Calculated properties

With LAK on r2SCAN geometries, we obtain for an O atom (bonded to 3 In and 1 Ga; 2.83 Å from the defect) at an O vacancy (charge 0; the missing O was bonded to 2 Ga; nearest metals Ga at 1.7 Å, Ga at 1.7 Å, Zn at 2.7 Å, Ga at 2.9 Å and Zn at 3.1 Å) in amorphous In-Ga-Zn-O (In:Ga:Zn = 1:4:1) (remark: such values missed their lab check; a learned potential made the glass) a ¹⁷O quadrupole coupling C_Q (eQV_zz/h) of 2.13 MHz. Calculations on an O atom (bonded to 1 In and 2 Ga at 1.87 to 2.16 Å) (the lower in coupling of 2 such) in amorphous In-Ga oxide (In:Ga = 1:5) (defect-free, quenched sample 7) with r2SCAN with semicore states (remark: such values missed their lab check; a learned potential made the glass) yield a ¹⁷O quadrupole coupling C_Q (eQV_zz/h) of -5.44 MHz. Calculations on an O atom (bonded to 3 In and 1 Zn; 3.96 Å from the defect) at interstitial H (charge -1; as H on metal; nearest metals Zn at 1.7 Å, In at 2.0 Å, Zn at 2.5 Å, In at 3.1 Å and In at 3.3 Å) in amorphous In-Zn oxide (In:Zn = 2:1) with r2SCAN (remark: such values missed their lab check; a learned potential made the glass; usually not the lowest form at this charge; includes a lasting rearrangement of the glass) yield a ¹⁷O quadrupole coupling C_Q (eQV_zz/h) of 2.36 MHz and an asymmetry parameter η of the electric field gradient tensor of 0.51. With r2SCAN, we obtain for an O atom (bonded to 1 Ga and 3 Zn; 3.74 Å from the defect) at interstitial H (charge +1; as a hydroxyl; nearest metals Ga at 2.3 Å, Zn at 2.4 Å, Zn at 2.5 Å, Ga at 2.7 Å and Ga at 2.8 Å) in amorphous Ga-Zn oxide (Ga:Zn = 1:1) (remark: such values missed their lab check; a learned potential made the glass) a ¹⁷O quadrupole coupling C_Q (eQV_zz/h) of 1.19 MHz and an asymmetry parameter η of the electric field gradient tensor of 0.35.